Calculated properties

## Lu-doped layered hexagonal Al0.75Sc0.25N (4.17% of cation sites, layers held flat), stress-free, one quasi-random Al34Sc12Lu2N48 cell
r²SCAN+rVV10 results
CN_eff(Al): 4.5
mean bond length around Al: 1.973 Å
CN_eff(Sc): 4.9
mean bond length around Sc: 2.108 Å
CN_eff(Lu): 4.9
mean bond length around Lu: 2.158 Å

## TiO2 (anatase, 8 f.u.) with 2 of the Ti sites occupied by Ga and 1 of the O sites vacant, lowest arrangement found, stress-free, space group C2/m, the ideal anatase cell's axes a ≤ b
r²SCAN+rVV10 results
remark: not checked against measurements; the anatase cell is probably only metastable
lattice parameter a: 3.590 Å
unit-cell edge length b: 3.835 Å
cell length c: 10.115 Å
volume per formula unit: 34.65 Å3
largest departure of a unit-cell angle from 90°: 5.5 degrees

## freestanding 1T-PtS2 monolayer with one K adatom
rev-vdW-DF2 results
remark: such values missed their lab check
donor level (1+/0) above Ev: 1.37 eV
donor level (1+/0) below Ec: 0.39 eV
CTL (+1/0) w.r.t. vacuum: -5.19 eV
acceptor level (0/1-) above Ev: 2.20 eV
acceptor level (0/1-) below Ec: -0.44 eV
CTL (0/-1) w.r.t. vacuum: -4.36 eV

## amorphous gallium-zinc oxide (2:1 Ga:Zn), Zn atom (bonded to 5 O at 1.94 to 2.23 Å), defect-free, quenched sample 1
LAK on r²SCAN geometries results
remark: such values missed their lab check; a learned potential made the glass
⁶⁷Zn NMR quadrupolar coupling parameter C_Q: -16.9 MHz

## low quartz (silica), Zn interstitial, with the pure elements as reservoirs
r²SCAN with HSE06 band edges results
remark: a lower state may be missing; an unsure finite-size correction; not checked against measurements
formation energy ΔEf with the Fermi level at the center of the bandgap: 2.59 eV
equilibrium charge state for a mid-gap Fermi level: 2 e

## SiO2 on Si(001) under 1.5% biaxial compression, Si dangling bond (backed by three Si, a model of the Pb1 centre) near the interface, 1.0 Å into the Si from interface 1
HSE06 hybrid DFT results
remark: one site in one model; this method failed its lab check
ε(+1/0) − E_VBM, Si: 0.03 eV
depth of the (+1/0) transition level below the Si conduction band edge: 0.92 eV
(+1/0) charge transition level above the VBM of amorphous SiO2: 3.57 eV
E_CBM(a-SiO2) − ε(+1/0): 3.90 eV
ε(0/-1) − E_VBM, Si: 0.95 eV
depth of the (0/-1) transition level below the Si conduction band edge: 0.00 eV

## the gas-phase reaction MoF5(OiPr) → MoF5 + OiPr
CCSD(T)//PBE0-D3(BJ) results
remark: not checked against measurements
bond dissociation enthalpy (BDE) at 298 K: 286.7 kJ/mol

## pair of neutral P atoms in vacuum, lowest electronic state found, relative to the separate atoms
scalar-relativistic LDA results
remark: not checked against measurements
interatomic potential at 0.9 Å: 89.31 eV
interatomic potential at 1 Å: 59.43 eV
interatomic potential at 1.1 Å: 37.81 eV
interatomic potential at 1.2 Å: 22.02 eV
interatomic potential at 1.3 Å: 11.00 eV
interatomic potential at 1.4 Å: 3.658 eV

## indium phosphide (InP), P vacancy defect, net spin 1 μB at charge 0 and 0 μB at charge -1
r2SCAN meta-GGA results
remark: one charge is never the lowest (negative U)
mass-weighted lattice relaxation ΔQ between the 0 and -1 charge states: 5.48 amu^½ Å
maximum ionic displacement between the 0 and -1 charge states: 0.22 Å

## free-standing (011) slab of polar orthorhombic (Pca21) ZrO2 with 8 cation layers, polar axis c, with 1 × (O replaced by 2 F) on each face per 38 Å² cell, faces named by its polarization as cut
r²SCAN on r²SCAN+rVV10 geometries results
remark: not checked against measurements; the film left that phase as it relaxed, and what it became depends on the search
excess energy normalised to surface area, averaged over both sides, taking the crystal and free HF and H2O at 0 K as zero: 0.383 J m⁻²
ΔE vs. bulk m-phase (P21/c) and free HF and H2O at 0 K: 163.0 meV per cation
E_vac(P+ face) − E_vac(P− face): -0.11 eV

## two-atom system of uncharged Mo and Ba in free space, lowest electronic state found
scalar-relativistic r²SCAN results
highest occupied orbital eigenvalue εH at 2.4 Å: -3.06 eV
highest occupied orbital eigenvalue εH at 2.6 Å: -3.10 eV

## the gas-phase reaction MoOF4 + SiCl(OSiH3)3 → Mo(OSi(OSiH3)3)ClF4, second reactant: a molecular model of a chloride; surface modeled: silica
ωB97M-V//ωB97X-D3(BJ) results
κ_Eck at 100 °C for the highest-lying TS: 1
κ_Eck at 200 °C for the highest-lying TS: 1
κ_Eck at 300 °C for the highest-lying TS: 1
κ_Eck at 400 °C for the highest-lying TS: 1

## β-phase Si3N4 (0001) surface functionalized with NH2 at 6.0 groups/nm² and NH at 6.0 groups/nm², etch step (*N)2(*NH)SiF + HF(g) + H2O(g) → (*N)2SiF2···*NH2 + H2O(g) (HF adding across the Si-N back bond (to *NH), with H2O as the proton's relay; biaxially strained by +4%), 1.62 nm² cell
r²SCAN+rVV10 results
remark: the saddle covers only part of the step
calculated thin-slab energy gap at the reaction saddle point, taking surface states into account: 4.35 eV

## gas-phase reaction AlH2(iPr) → AlH3 + propene
ωB97M(2)//PBE0-D3(BJ) results
remark: the same calculation in ωB97M-V missed its lab check
one-step activation enthalpy at 298 K: 119.6 kJ/mol

## gas-phase dissociative ionization e⁻ + InMe2(NEt2) → InMe(NEt2) + CH3⁺ + 2 e⁻
PBE0-D3(BJ)//ωB97X-D3(BJ) results
remark: not checked against measurements
0 K thermochemical limit for the reaction: 12.60 eV

## free-standing puckered SnSe ML with C at one Se site
rev-vdW-DF2 results
remark: its spin or shape changed in this method; not checked against measurements
formation energy when neutral (from graphite and solid Se): 4.47 eV

## c-boron nitride, C atom occupying a N lattice site neighboring an O atom occupying a N lattice site, charge 0, atom: O with 4 B at 1.59 to 1.74 Å, part of the defect
r²SCAN ΔSCF results
remark: such values missed their lab check
O 1s XPS chemical shift vs. O on the N site (q = +1): -0.87 eV
O 1s initial-state CLS vs. O_N (q = +1): -0.87 eV
core-hole screening contribution to the O 1s binding-energy shift with respect to substitutional O_N with charge +1: 0.00 eV

## gaseous CoOF, name: fluorooxocobalt
ωB97M-V//ωB97X-D3(BJ) results
remark: the triplet is spin-contaminated, so the true gap may differ much
electronic energy of the triplet state with respect to the quintet state: 0.47 eV

## ligand redistribution WOCl4(g) + AlH3(g) → WH(O)Cl3(g) + AlH2Cl(g)
transition-state theory with Eckart tunneling on PBE0-D3(BJ)//ωB97X-D3(BJ) (ωB97X-V for some structures) results
remark: not checked against measurements; in ωB97M-V at 300 °C it's limited by collisions, so only an upper bound; overstated, as the saddle lies below the reactants
log10 k_HPL at 100 °C (k in cm³/molecule/s): -9.4
log10 k_HPL at 200 °C (k in cm³/molecule/s): -9.3
log10 k_HPL at 300 °C (k in cm³/molecule/s): -9.3
log10 k_HPL at 400 °C (k in cm³/molecule/s): -9.3

## aqueous [Sn(NO3)(H2O)3]⁺ ion, roughly square pyramidal, singlet, ligand bound by 2 O; ligand, in any protonation state: nitrate
B3LYP-D4/C-PCM with no outer waters results
largest harmonic vibrational wave number ν̃: 3813 1/cm

## amorphous HfO2 with 6.7 OH/nm², reaction [C2H3O2]* + Hf(MeCp)2Me(OMe) → Me* + [C2H3O2]Hf(MeCp)2(OMe)* (Hf(MeCp)2Me(OMe) = methoxo(methyl)bis(methylcyclopentadienyl)hafnium) at a full inhibitor layer of acetic acid (bound by AcOH + OH* → C2H3O2* + H2O; 6.7 per nm²), 1.19 nm² cell, gas at 10 Pa
transition-state theory on optB88-vdW//r²SCAN+rVV10 results
remark: not checked against measurements; one patch of a glass that a learned potential made; other bonds change too; the product can fall back, so it assumes a further step that takes 1 s; with estimated vibrations
log10 of the site-normalized net reaction rate in s⁻¹ at 150 °C, with competing channels neglected: -25.5
log10 of the site-normalized net reaction rate in s⁻¹ at 250 °C, with competing channels neglected: -23.9
log10 of the site-normalized net reaction rate in s⁻¹ at 350 °C, with competing channels neglected: -22.8

## aluminum nitride (AlN), native N interstitial, charge -2, spin 1/2, about Cs symmetry, nucleus: N with 3 Al at 1.77 to 1.92 Å, part of the defect, 2.08 Å from the atom with the most spin
HSE06 hybrid DFT results
remark: this charge is never the stable one
isotropic ¹⁴N hfcc: 36.3 MHz
¹⁴N dipolar HFCC A_dip (A∥ = A_iso + 2A_dip): 19.4 MHz
¹⁴N nuclear quadrupole coupling constant: 3.67 MHz
quadrupolar asymmetry parameter ηQ: 0.16
local spin population from Voronoi analysis: 0.390 electrons
PAW-sphere s spin population of the atom: 0.017 electrons

## surface reaction SiH2N(CH3)2_ads → SiHN(CH3)2_ads + H_ads on NiSi(111), Ni/Si termination
harmonic transition-state theory on rev-vdW-DF2 results
remark: this method missed its lab check on barriers; the surface itself rearranges
log10(kf/s⁻¹) at 200 °C: 6.2
log10(kf/s⁻¹) at 300 °C: 7.3
log10(kf/s⁻¹) at 400 °C: 8.1
common logarithm of the rate constant of the back reaction in s⁻¹ per site, at 300 °C and unit coverages: 3.4

## the second transition state in the aqueous cleavage of the Y-O bond of Y(OH)2(H2O)-OY(OH)2(H2O) (a cluster model of Y2O3) by HF2⁻, 3 further explicit waters, etchant at 1 mol/L, a path on which the metal first binds the new group; at this point: Y-F forms
B3LYP-D4/C-PCM results
r(Y–O_leaving): 2.294 Å
magnitude of the imaginary vibrational frequency: 113 1/cm
bond-forming Y–F distance: 3.060 Å
∠(incoming group···central atom–leaving group): 72 degrees

## V_O complex with 2 N replacing 2 neighboring O, near the a-HfO2/a-In2O3 interface, 0.6 Å into the amorphous In2O3 from interface 1
HSE06 hybrid DFT results
remark: one site in one model
net spin magnetic moment in charge state -2: 0.00 Bohr magnetons

## amorphous Ga-Zn oxide (Ga:Zn = 1:1), O atom (neighbours Ga at 1.85 Å (which has 4 O), Zn at 2.01 Å (5 O), Zn at 2.04 Å (4 O), Zn at 2.07 Å (4 O); 2.53 Å from the defect) at interstitial H (charge 0; as H on metal; nearest metals Zn at 1.7 Å, Zn at 1.8 Å, Ga at 3.2 Å, Ga at 3.3 Å and Ga at 3.3 Å)
LAK on r²SCAN geometries results
remark: a learned potential made the glass; the structure isn't a minimum in HSE06; this form is never the stable one in HSE06
isotropic component of the ¹⁷O hyperfine tensor: -38.0 MHz
oxygen-17 principal hyperfine parameter A of smallest magnitude: -17.8 MHz
principal ¹⁷O hyperfine coupling constant of intermediate magnitude: -18.0 MHz
principal ¹⁷O HFCC (largest in magnitude): -78.3 MHz

## first transition state in the aqueous oxidation of the Si-Si bond of SiH2(OH)-SiH2BH3⁻ (a cluster model of boron-doped silicon) by peracetic acid, 3 further explicit waters, etchant at 1 mol/L, multistep oxidation; at this point: Si-O forms
B3LYP-D4/C-PCM results
interatomic distance r(Si-Si) for the bond to the departing group: 2.355 Å
magnitude of the imaginary vibrational frequency: 80 1/cm
bond-forming Si–O distance: 2.284 Å
∠(incoming group···central atom–leaving group): 83 degrees

## cubic diamond (carbon), substitutional Ge atom neighboring a substitutional O atom, in its lowest form at each charge
HSE06 hybrid DFT results
ΔE_form at ε_vol = -1.5% (hydrostatic), q = +1, EF at VBM: 569 meV
ΔE_form at ε_vol = +1.5% (hydrostatic), q = +1, EF at VBM: -557 meV
change in defect formation energy at -2% biaxial strain in the (001) plane, most favorable orientation, charge state +1, Fermi level at the VBM: 1218 meV
change in defect formation energy at +2% biaxial strain in the (001) plane, most favorable orientation, charge state +1, Fermi level at the VBM: -1174 meV
ΔE_form (-1% strain, uniaxial stress ∥ [110], q = +1, EF at VBM, most stable orientation): 303 meV
ΔE_form (+1% strain, uniaxial stress ∥ [110], q = +1, EF at VBM, most stable orientation): -397 meV

## GaAs (F-43m) with Zn on 1.56% of the Ga sites (3.4×10²⁰ cm⁻³), periodic array of neutral dopants, at the undoped r2SCAN lattice, no spin-orbit coupling
TASK on r²SCAN geometries results
remark: not checked against measurements
height of the L valley above the bottom of the conduction band in the pure host: 0.338 eV
L-valley energy shift with respect to the CB edge due to doping: -0.002 eV

## cubic silicon carbide (SiC) [#216], Te_Si at the (111) extrinsic stacking fault, charge 0
HSE06 on r²SCAN geometries results
remark: not checked against measurements; the cell has little or no gap; the charge may not stay on the guest; a lower structure may be missing
E_seg at the site nearest the fault plane, negative for binding: 0.477 eV
minimum segregation energy among sites near the fault, negative if attractive: 0.372 eV

## reaction SiCH2CHCH2* → CH2CHCH2* + Si* on Si-terminated IrSi(011) (axes b < a < c)
r²SCAN+rVV10//rev-vdW-DF2 results
remark: not checked against measurements
reaction energy for separately adsorbed reactants and products: -0.10 eV

## Mo(110) (clean surface), reaction [C5H13O2Si]* + Hf(NMe2)4 → NMe2* + [C5H13O2Si]Hf(NMe2)3* (Hf(NMe2)4 = tetrakis(dimethylamido)hafnium) at a full inhibitor layer of trimethoxy(propyl)silane (bound by Si(nPr)(OMe)3 → SiC5H13O2* + CH2O* + ½ H2; 2.0 per nm²), 1.54 nm² cell, gas at 10 Pa
transition-state theory on r²SCAN+rVV10 results
remark: not checked against measurements; an unconfirmed saddle; with estimated vibrations
log₁₀ of the Arrhenius prefactor for the surface reaction starting from the adsorbed state, in s⁻¹, at 250 °C: 9.1
log10 k_fwd (k_fwd in s⁻¹, adsorbed reactant) at 250 °C: -12.1